Calculated properties

| Compound | Space group | Case | Method | Remark | Absolute Seebeck coefficient S(T = 300 K) at doping level N = 1e+18 cm⁻³ [μV/K] | Absolute Seebeck coefficient S(T = 300 K) at doping level N = 1e+19 cm⁻³ [μV/K] | Absolute Seebeck coefficient S(T = 300 K) at doping level N = 1e+20 cm⁻³ [μV/K] | Absolute Seebeck coefficient S(T = 300 K) at doping level N = 1e+21 cm⁻³ [μV/K] |
|---|---|---|---|---|---|---|---|---|
| AuIrSe$_{2}$ | R-3m | electron transport | r²SCAN with spin–orbit coupling | The undoped crystal's own electrons and holes change the coefficient by 10 μV/K or more up to 10¹⁹ per cm³ at 900 K, and the second set's often at heavier doping and lower temperature too. Those values hang on the gap, and on giving electrons and holes the same relaxation time. r2SCAN usually makes a gap too narrow. HSE06 gives these bands a gap of 1.40 eV | -516 | -320 | -141 | -39 |
| suredaite (PbSnS$_{3}$) | - | electron transport | HSE06 with spin–orbit coupling | - | -546 | -350 | -177 | -54 |